DFT results

With HSE06, we obtain for Pd2MnNiO4 (C2/m) a computed VBM–CBM gap of 0.0 eV.
With HSE06@PBE, we obtain for trigonal ordered Ga₀.₅Al₀.₅N (P3m1) (ε_[0001] = +1.5%, uniaxial) a computed VBM–CBM gap of 3.7 eV.
With GLLB-SC, we obtain for Pb2AlNbO6 (P4/mmm) a computed VBM–CBM gap of 2.2 eV.
Calculations on orthorhombic Sr₂InVS₆ (Pmm2) with PBEsol0 yield a computed VBM–CBM gap of 1.2 eV.
Calculations on orthorhombic PbGe₂SiO₈ (Cmm2) with HSE03 yield a computed VBM–CBM gap of 2.3 eV.
With HSEsol, we obtain for WO2 (P42/mnm) (on the lattice of GeO2) a computed VBM–CBM gap of 0.0 eV.
Calculations on tetragonal MoSiAs (P4/nmm) (at the lattice parameters of NbSiAs) with PBE yield a computed VBM–CBM gap of 0.0 eV.
With B3LYP, we obtain for anatase-type ZrO₂ (I4₁/amd) ((001) plane strained biaxially by +2%, remaining dimensions unchanged) a computed VBM–CBM gap of 5.7 eV. Experiment gives unstrained ZrO2 (phase not stated) a band gap of 5.8 eV.